DFT results

Formula, Space group, Case, Method, Remark, Result, lab value
Pd₈CuAu, "Cmmm, #65", -, r²SCAN, -, mean Au–neighbor distance (12 nearest neighbors) 2.751 Å, -
Ba₂SrO₃, "Cmcm, #63", -, GGA-PBEsol, -, "speed of sound (shear waves, polycrystal) 2.361 km s⁻¹; θD from elastic constants 296.1 K", -
Mn₃Pb, "P6₃/mmc, #194", -, HSE, -, bulk modulus 52 GPa, -
NaBGeO₄, "I-4, #82", -, r²SCAN, -, V/N 11.4 Å^3/atom, -
Si (elemental silicon), "C2/m, #12", uniaxial strain ∥ [100]: +1%, vdW-DF2, -, calculated direct band gap 0.866 eV, "Si (Fd-3m): smallest direct gap 3.35 eV (298 K, unstrained, E0' transition at zone centre)"
VS₂ (vanadium(IV) sulfide), "R3m, #160", uniaxial strain ∥ [1-100]: -2.4%, r2SCAN+D3(BJ), -, V/N 17.1 Å^3/atom, -
beta-gallium monosulfide, -, shear strain of +3.38% between the [1-100] and [11-20] directions, rVV10, without LO-TO splitting, highest phonon wavenumber at q = 0 (without LO–TO splitting) 343 cm^-1, "unstrained GaS (β, P63/mmc): highest zone-centre phonon 360.7 cm⁻¹ (298 K, A1g mode, Raman)"
KN3, P4/mmm, -, GGA-PBEsol, -, formation energy -0.22 eV atom⁻¹, KN3 (I4/mcm): formation enthalpy -1.4 kJ/mol (298 K)
ZrTi2SnS8, P2/m, +0.75% biaxial strain in the (001) plane, HSE06+D3(BJ), -, calculated direct band gap 1.223 eV, -
Au3Cu2Sn, R32, -, HSE, without LO-TO splitting, highest phonon wavenumber at q = 0 (without LO–TO splitting) 200 cm^-1, -
PtPdSi₄, "P4/mmm, #123", pressure: 10 GPa, HISS, -, D(E) averaged from about 0.2 eV below to about 0.2 eV above EF 0.149 states/eV per atom, -
Nb₄Ru₃Al, "P4/mmm, #123", -, GGA-PBEsol, -, V/N 15.8 Å^3/atom, -